Sn–N bond breaking by OH⁻(aq) in the SnF3-NHSn(OH)3 cluster model of an oxidized Sn nitride surface, hydrolysis in 1 M etchant with 3 extra explicit solvent waters; ωB97M-V/SMD//B3LYP-D4 (remark: this method missed its lab check; the change with temperature is unreliable; rough, as its top isn't a saddle; the metal has fewer neighbors than in many solids, so may react far more easily than its film; the metal may hold too few waters; ωB97M-V's barriers on metals are below measured ones; forms with a further bridge, which can be much lower, were left out); ΔG‡ at 80 °C (maximum rise in G from the reactants or any prior minimum): 91.7 kJ mol⁻¹; log10 of the Eyring rate constant per bond (s⁻¹) at 80 °C and 1 M etchant: -0.7
aqueous cleavage of the Si-O bond of Si(OH)3-OAs(OH)2 (a cluster model of arsenic-doped oxide) by HF2⁻ with NH4⁺, associative route in 1 M pre-associated etchant with 3 extra explicit solvent waters; ωB97M-V/SMD//B3LYP-D4 (remark: this method missed its lab check; the change with temperature is unreliable); ΔG‡ at 80 °C (maximum rise in G from the reactants or any prior minimum): 58.0 kJ mol⁻¹; per-bond log10 TST rate (rate in s⁻¹) for 1 M preassociated etchant at T = 80 °C: 4.3
the aqueous cleavage of the Y-O bond of Y(OH)F(H2O)-OY(OH)2(H2O) (a cluster model of Y2O3) by H3PO4, 3 further explicit waters, etchant at 1 mol/L, a path on which the metal first binds the new group; ωB97M-V/SMD//B3LYP-D4 (remark: this method missed its lab check; the change with temperature is unreliable; the vibrations don't confirm a saddle; the metal has fewer neighbors than in many solids, so may react far more easily than its film; the metal may hold too few waters; ωB97M-V's barriers on metals are below measured ones; forms with a further bridge, which can be much lower, were left out); ΔG‡ at 80 °C (maximum rise in G from the reactants or any prior minimum): 42.3 kJ mol⁻¹; log10 of the Eyring rate constant per bond (s⁻¹) at 80 °C and 1 M etchant: 6.6; ΔG‡ at 160 °C (maximum rise in G from the reactants or any prior minimum): 44.7 kJ mol⁻¹; log10 of the Eyring rate constant per bond (s⁻¹) at 160 °C and 1 M etchant: 7.6
Hf–N bond breaking by OH⁻(aq) in the HfF3-NH2 cluster model of an oxidized Hf nitride surface, hydrolysis in 1 M etchant with 3 extra explicit solvent waters; ωB97M-V/SMD//B3LYP-D4 (remark: this method missed its lab check; the change with temperature is unreliable; the metal has fewer neighbors than in many solids, so may react far more easily than its film; the metal may hold too few waters; ωB97M-V's barriers on metals are below measured ones); ΔG‡ at 80 °C (maximum rise in G from the reactants or any prior minimum): 50.8 kJ mol⁻¹; log10 of the Eyring rate constant per bond (s⁻¹) at 80 °C and 1 M etchant: 5.4
aqueous-phase reaction of F⁻ with Si(OH)3-SiH2F (Si cluster model) that breaks the Si-Si bond, 3 additional explicit H₂O, etchant at 1 mol L⁻¹, associative reaction path; ωB97M-V/SMD//B3LYP-D4 (remark: this method missed its lab check; the change with temperature is unreliable); ΔG‡ at 80 °C (maximum rise in G from the reactants or any prior minimum): 54.5 kJ mol⁻¹; log10 of the Eyring rate constant per bond (s⁻¹) at 80 °C and 1 M etchant: 4.8
cleavage of the Ti-O bond in TiF3-OSi(OH)3 (a model cluster for Ti silicate) by aqueous HF, 1 M etchant, 3 more waters treated explicitly, bond from the metal to the incoming group forms first; ωB97M-V/SMD//B3LYP-D4 (remark: this method missed its lab check; the change with temperature is unreliable; the metal has fewer neighbors than in many solids, so may react far more easily than its film; the metal may hold too few waters; ωB97M-V's barriers on metals are below measured ones; forms with a further bridge, which can be much lower, were left out); ΔG‡ at 80 °C (maximum rise in G from the reactants or any prior minimum): 42.1 kJ mol⁻¹; log10 of the Eyring rate constant per bond (s⁻¹) at 80 °C and 1 M etchant: 6.6
HF-mediated Ti–O bond scission in the TiO2 model cluster Ti(OH)3-OTi(OH)3 in water, 1 explicit waters added, 1 mol/L etchant, incoming group attaches to the metal first; ωB97M-V/SMD//B3LYP-D4 (remark: this method missed its lab check; the change with temperature is unreliable; the metal has fewer neighbors than in many solids, so may react far more easily than its film; the metal may hold too few waters; ωB97M-V's barriers on metals are below measured ones; forms with a further bridge, which can be much lower, were left out); ΔG‡ at 80 °C (maximum rise in G from the reactants or any prior minimum): 62.2 kJ mol⁻¹; log10 of the Eyring rate constant per bond (s⁻¹) at 80 °C and 1 M etchant: 3.7
aqueous-phase F⁻ attack that cleaves the Si–N bond of the SiN_x model cluster SiF3-NHSi(NH2)3, 3 additional explicit H₂O, etchant at 1 mol L⁻¹, associative reaction path; ωB97M-V/SMD//B3LYP-D4 (remark: this method missed its lab check; the change with temperature is unreliable; ωB97M-V's Si-N barriers are far below those from measured etch rates); ΔG‡ at 80 °C (maximum rise in G from the reactants or any prior minimum): 55.2 kJ mol⁻¹; log10 of the Eyring rate constant per bond (s⁻¹) at 80 °C and 1 M etchant: 4.7
HF-mediated Al–Sb bond scission in the AlSb model cluster AlCl2(H2O)-SbH2 in water, 1 M etchant, 3 more waters treated explicitly, bond from the metal to the incoming group forms first; ωB97M-V/SMD//B3LYP-D4 (remark: this method missed its lab check; the change with temperature is unreliable; the metal has fewer neighbors than in many solids, so may react far more easily than its film; the metal may hold too few waters; ωB97M-V's barriers on metals are below measured ones); ΔG‡ at 80 °C (maximum rise in G from the reactants or any prior minimum): 40.3 kJ mol⁻¹; log10 of the Eyring rate constant per bond (s⁻¹) at 80 °C and 1 M etchant: 6.9
the aqueous cleavage of the W-O bond of WO2(OH)-OWO2OH (a cluster model of WO3) by acid hydrolysis with H3O⁺, 4 further explicit waters, etchant at 1 mol/L, hydrolysis; ωB97M-V/SMD//B3LYP-D4 (remark: this method missed its lab check; the change with temperature is unreliable; the vibrations don't confirm a saddle; the metal has fewer neighbors than in many solids, so may react far more easily than its film; the metal may hold too few waters; ωB97M-V's barriers on metals are below measured ones; forms with a further bridge, which can be much lower, were left out); ΔG‡ at 80 °C (maximum rise in G from the reactants or any prior minimum): 42.5 kJ mol⁻¹; log10 of the Eyring rate constant per bond (s⁻¹) at 80 °C and 1 M etchant: 6.6; ΔG‡ at 160 °C (maximum rise in G from the reactants or any prior minimum): 43.3 kJ mol⁻¹; log10 of the Eyring rate constant per bond (s⁻¹) at 160 °C and 1 M etchant: 7.7
Ti–N bond breaking by OH⁻(aq) in the Ti(OH)3-NHTi(OH)3 cluster model of an oxidized Ti nitride surface, hydrolysis in 1 M etchant with 3 extra explicit solvent waters; ωB97M-V/SMD//B3LYP-D4 (remark: this method missed its lab check; the change with temperature is unreliable; the metal has fewer neighbors than in many solids, so may react far more easily than its film; the metal may hold too few waters; ωB97M-V's barriers on metals are below measured ones; forms with a further bridge, which can be much lower, were left out); ΔG‡ at 80 °C (maximum rise in G from the reactants or any prior minimum): 16.2 kJ mol⁻¹; log10 of the Eyring rate constant per bond (s⁻¹) at 80 °C and 1 M etchant: 10.5
Si-H bond of Si(OSiH3)(SiH3)2-H, a model cluster for native silicon oxide, oxidized by aqueous H2O2 with added HF, stepwise oxidation mechanism, with 3 additional explicit waters, etchant as a preformed complex at 1 M; ωB97M-V/SMD//B3LYP-D4 (remark: this method missed its lab check; the change with temperature is unreliable); ΔG‡ at 80 °C (maximum rise in G from the reactants or any prior minimum): 125.4 kJ mol⁻¹; per-bond log10 TST rate (rate in s⁻¹) for 1 M preassociated etchant at T = 80 °C: -5.7
the aqueous cleavage of the Si-H bond of SiH2(CH3)-H (a cluster model of hydrogen-rich SiC or SiCO) by HF2⁻, 3 further explicit waters, etchant at 1 mol/L, associative path; ωB97M-V/SMD//B3LYP-D4 (remark: this method missed its lab check; the change with temperature is unreliable); ΔG‡ at 80 °C (maximum rise in G from the reactants or any prior minimum): 88.4 kJ mol⁻¹; log10 of the Eyring rate constant per bond (s⁻¹) at 80 °C and 1 M etchant: -0.2
Si-O bond breaking by H3PO4 + H3O⁺ (aqueous, SiO_xN_y cluster model Si(NH2)2(OH)-OSiH3), associative route in 1 M pre-associated etchant with 3 extra explicit solvent waters; ωB97M-V/SMD//B3LYP-D4 (remark: this method missed its lab check; the change with temperature is unreliable; probably overstates the barrier, as another protonated group would leave first); ΔG‡ at 80 °C (maximum rise in G from the reactants or any prior minimum): 47.0 kJ mol⁻¹; per-bond log10 TST rate (rate in s⁻¹) for 1 M preassociated etchant at T = 80 °C: 5.9; ΔG‡ at 160 °C (maximum rise in G from the reactants or any prior minimum): 49.1 kJ mol⁻¹; per-bond log10 TST rate (rate in s⁻¹) for 1 M preassociated etchant at T = 160 °C: 7.0
OH⁻-induced Ge–O bond breaking in the oxidized-SiGe model compound Ge(OH)3-OSiH3 in water, 2 additional explicit H₂O, etchant at 1 mol L⁻¹, associative reaction path; ωB97M-V/SMD//B3LYP-D4 (remark: this method missed its lab check; the change with temperature is unreliable); ΔG‡ at 80 °C (maximum rise in G from the reactants or any prior minimum): 35.4 kJ mol⁻¹; log10 of the Eyring rate constant per bond (s⁻¹) at 80 °C and 1 M etchant: 7.6
the aqueous cleavage of the Si-O bond of Si(OSiH3)(OH)2-OSiH3 (a cluster model of SiO2) by HF2⁻, 2 further explicit waters, etchant at 1 mol/L, associative path; ωB97M-V/SMD//B3LYP-D4 (remark: this method missed its lab check; the change with temperature is unreliable); ΔG‡ at 80 °C (maximum rise in G from the reactants or any prior minimum): 53.4 kJ mol⁻¹; log10 of the Eyring rate constant per bond (s⁻¹) at 80 °C and 1 M etchant: 5.0
HF2⁻ attack on a Sn(OH)3-OSn(OH)3 cluster representing SnO2 with Sn–O bond rupture in aqueous medium, 1 M etchant, 4 more waters treated explicitly, bond from the metal to the incoming group forms first; ωB97M-V/SMD//B3LYP-D4 (remark: this method missed its lab check; the change with temperature is unreliable; the metal has fewer neighbors than in many solids, so may react far more easily than its film; the metal may hold too few waters; ωB97M-V's barriers on metals are below measured ones; forms with a further bridge, which can be much lower, were left out); ΔG‡ at 80 °C (maximum rise in G from the reactants or any prior minimum): 52.1 kJ mol⁻¹; log10 of the Eyring rate constant per bond (s⁻¹) at 80 °C and 1 M etchant: 5.2
oxidation of the Si–C bond of the SiC or SiCO cluster model Si(OH)F2–CH2SiH3 by CH₃C(O)OOH (aq), stepwise oxidation mechanism, 3 additional explicit waters, etchant concentration 1 mol/L; ωB97M-V/SMD//B3LYP-D4 (remark: this method missed its lab check; the change with temperature is unreliable; probably too high, as this functional overestimates saddles with a long O-O bond); ΔG‡ at 80 °C (maximum rise in G from the reactants or any prior minimum): 134.5 kJ mol⁻¹; log10 of the Eyring rate constant per bond (s⁻¹) at 80 °C and 1 M etchant: -7.0
the aqueous cleavage of the Si-N bond of Si(OSiH3)(NH2)2-NHSiH3 (a cluster model of silicon oxynitride) by HF with HCl, 3 further explicit waters, etchant at 1 mol/L, its parts already together, associative path; ωB97M-V/SMD//B3LYP-D4 (remark: this method missed its lab check; the change with temperature is unreliable; probably overstates the barrier, as another protonated group would leave first; ωB97M-V's Si-N barriers are far below those from measured etch rates); ΔG‡ at 80 °C (maximum rise in G from the reactants or any prior minimum): 35.6 kJ mol⁻¹; per-bond log10 TST rate (rate in s⁻¹) for 1 M preassociated etchant at T = 80 °C: 7.6
OH⁻ attack on a WO2(OH)-OWO2OH cluster representing WO3 with W–O bond rupture in aqueous medium, hydrolysis in 1 M etchant with 3 extra explicit solvent waters; ωB97M-V/SMD//B3LYP-D4 (remark: this method missed its lab check; the change with temperature is unreliable; the vibrations don't confirm a saddle; the metal has fewer neighbors than in many solids, so may react far more easily than its film; the metal may hold too few waters; ωB97M-V's barriers on metals are below measured ones; forms with a further bridge, which can be much lower, were left out); ΔG‡ at 80 °C (maximum rise in G from the reactants or any prior minimum): 35.6 kJ mol⁻¹; log10 of the Eyring rate constant per bond (s⁻¹) at 80 °C and 1 M etchant: 7.6
wet-chemical step in which aqueous OH⁻ breaks the Si-Cl bond on post-halogen-etch silicon (modeled as the cluster Si(SiH3)3-Cl), no extra explicit H2O, [etchant] = 1 M, direct route, no adduct; ωB97M-V/SMD//B3LYP-D4 (remark: this method missed its lab check; the change with temperature is unreliable; rough, as its top isn't a saddle; with so few waters the barrier may be far off); ΔG‡ at 80 °C (maximum rise in G from the reactants or any prior minimum): 25.8 kJ mol⁻¹; log10 of the Eyring rate constant per bond (s⁻¹) at 80 °C and 1 M etchant: 9.1
aqueous oxidation of the Si-H bond of Si-H at a corner of a ten-atom cage cut from silicon and capped with H, as on a (111) face (a cluster model of silicon) by H2O2 with HF, +3 explicit H2O, [preassociated etchant] = 1 M, one-step oxidation; ωB97M-V/SMD//B3LYP-D4 (remark: this method missed its lab check; the change with temperature is unreliable); ΔG‡ at 80 °C (maximum rise in G from the reactants or any prior minimum): 154.8 kJ mol⁻¹; per-bond log10 TST rate (rate in s⁻¹) for 1 M preassociated etchant at T = 80 °C: -10.0
HF-mediated Ge–O bond scission in the GeO2 model cluster Ge(OH)3-OGe(OH)3 in water, 2 additional explicit H₂O, etchant at 1 mol L⁻¹, associative reaction path; ωB97M-V/SMD//B3LYP-D4 (remark: this method missed its lab check; the change with temperature is unreliable); ΔG‡ at 80 °C (maximum rise in G from the reactants or any prior minimum): 52.5 kJ mol⁻¹; log10 of the Eyring rate constant per bond (s⁻¹) at 80 °C and 1 M etchant: 5.1
aqueous Ge–Si oxidation reaction between H2SO5 and the GeH(OH)2–SiH3 molecular cluster model of SiGe, stepwise oxidation mechanism, with 3 additional explicit waters, etchant as a preformed complex at 1 M; ωB97M-V/SMD//B3LYP-D4 (remark: this method missed its lab check; the change with temperature is unreliable; ωB97M-V's barriers for Ge and SiGe are far above those from measured etch rates); ΔG‡ at 80 °C (maximum rise in G from the reactants or any prior minimum): 88.6 kJ mol⁻¹; per-bond log10 TST rate (rate in s⁻¹) for 1 M preassociated etchant at T = 80 °C: -0.2; ΔG‡ at 130 °C (maximum rise in G from the reactants or any prior minimum): 98.7 kJ mol⁻¹; per-bond log10 TST rate (rate in s⁻¹) for 1 M preassociated etchant at T = 130 °C: 0.1
aqueous cleavage of the Si-Br bond of Si(SiH3)3-Br (a cluster model of silicon after a halogen's etch) by HO2⁻ (keeping its O-O bond), 3 additional explicit H₂O, etchant at 1 mol L⁻¹, associative reaction path; ωB97M-V/SMD//B3LYP-D4 (remark: this method missed its lab check; the change with temperature is unreliable; rough, as its top isn't a saddle); ΔG‡ at 80 °C (maximum rise in G from the reactants or any prior minimum): 26.6 kJ mol⁻¹; log10 of the Eyring rate constant per bond (s⁻¹) at 80 °C and 1 M etchant: 8.9
the aqueous oxidation of the Si-Ge bond of SiH3-GeH3 (a cluster model of SiGe) by H2O2 with HCl, 3 further explicit waters, etchant at 1 mol/L, its parts already together, one-step oxidation; ωB97M-V/SMD//B3LYP-D4 (remark: this method missed its lab check; the change with temperature is unreliable; ωB97M-V's barriers for Ge and SiGe are far above those from measured etch rates); ΔG‡ at 80 °C (maximum rise in G from the reactants or any prior minimum): 140.5 kJ mol⁻¹; per-bond log10 TST rate (rate in s⁻¹) for 1 M preassociated etchant at T = 80 °C: -7.9
In-As bond breaking by acid hydrolysis (H3O⁺, aqueous) in the In(OH)2(H2O)-AsH2 cluster model of InAs, hydrolysis in 1 M etchant with 4 extra explicit solvent waters; ωB97M-V/SMD//B3LYP-D4 (remark: this method missed its lab check; the change with temperature is unreliable; the metal has fewer neighbors than in many solids, so may react far more easily than its film; the metal may hold too few waters; ωB97M-V's barriers on metals are below measured ones); ΔG‡ at 80 °C (maximum rise in G from the reactants or any prior minimum): 95.9 kJ mol⁻¹; log10 of the Eyring rate constant per bond (s⁻¹) at 80 °C and 1 M etchant: -1.3; ΔG‡ at 160 °C (maximum rise in G from the reactants or any prior minimum): 96.1 kJ mol⁻¹; log10 of the Eyring rate constant per bond (s⁻¹) at 160 °C and 1 M etchant: 1.4
H2PO4⁻ attack on a Si(CH3)3-NHSiH3 cluster representing SiCN with Si–N bond rupture in aqueous medium, direct reaction in 1 M etchant without forming an adduct, 3 extra explicit solvent waters; ωB97M-V/SMD//B3LYP-D4 (remark: this method missed its lab check; the change with temperature is unreliable; ωB97M-V's Si-N barriers are far below those from measured etch rates); ΔG‡ at 80 °C (maximum rise in G from the reactants or any prior minimum): 95.2 kJ mol⁻¹; log10 of the Eyring rate constant per bond (s⁻¹) at 80 °C and 1 M etchant: -1.2; ΔG‡ at 160 °C (maximum rise in G from the reactants or any prior minimum): 110.7 kJ mol⁻¹; log10 of the Eyring rate constant per bond (s⁻¹) at 160 °C and 1 M etchant: -0.4
the aqueous cleavage of the Ge-N bond of GeF3-NH2 (a cluster model of the oxidised surface of a nitride of Ge) by H3PO4, 3 further explicit waters, etchant at 1 mol/L, associative path; ωB97M-V/SMD//B3LYP-D4 (remark: this method missed its lab check; the change with temperature is unreliable); ΔG‡ at 80 °C (maximum rise in G from the reactants or any prior minimum): 91.2 kJ mol⁻¹; log10 of the Eyring rate constant per bond (s⁻¹) at 80 °C and 1 M etchant: -0.6; ΔG‡ at 160 °C (maximum rise in G from the reactants or any prior minimum): 91.9 kJ mol⁻¹; log10 of the Eyring rate constant per bond (s⁻¹) at 160 °C and 1 M etchant: 1.9
reaction of HfF3-NHHf(OH)3 (a model cluster for the oxidized hafnium nitride surface) with H2O2 in water that breaks the Hf–N bond without O–O cleavage, 1 M etchant, 3 more waters treated explicitly, bond from the metal to the incoming group forms first; ωB97M-V/SMD//B3LYP-D4 (remark: this method missed its lab check; the change with temperature is unreliable; the metal has fewer neighbors than in many solids, so may react far more easily than its film; the metal may hold too few waters; ωB97M-V's barriers on metals are below measured ones; forms with a further bridge, which can be much lower, were left out); ΔG‡ at 80 °C (maximum rise in G from the reactants or any prior minimum): 73.5 kJ mol⁻¹; log10 of the Eyring rate constant per bond (s⁻¹) at 80 °C and 1 M etchant: 2.0
aqueous Si-N scission with the HF/H3O⁺ pair as the etchant (Si(OH)3-NHSi(CH3)3 cluster for SiCN), associative route in 1 M pre-associated etchant with 3 extra explicit solvent waters; ωB97M-V/SMD//B3LYP-D4 (remark: this method missed its lab check; the change with temperature is unreliable; ωB97M-V's Si-N barriers are far below those from measured etch rates); ΔG‡ at 80 °C (maximum rise in G from the reactants or any prior minimum): 30.6 kJ mol⁻¹; per-bond log10 TST rate (rate in s⁻¹) for 1 M preassociated etchant at T = 80 °C: 8.3
oxidation of the Si–Ge bond in SiGe (modeled by the cluster Si(GeH3)2(OH)-GeH3) by H2O2 combined with HF in aqueous solution, stepwise oxidation mechanism, with 3 additional explicit waters, etchant as a preformed complex at 1 M; ωB97M-V/SMD//B3LYP-D4 (remark: this method missed its lab check; the change with temperature is unreliable; a structure keeps a stray imaginary mode; ωB97M-V's barriers for Ge and SiGe are far above those from measured etch rates); ΔG‡ at 80 °C (maximum rise in G from the reactants or any prior minimum): 103.0 kJ mol⁻¹; per-bond log10 TST rate (rate in s⁻¹) for 1 M preassociated etchant at T = 80 °C: -2.4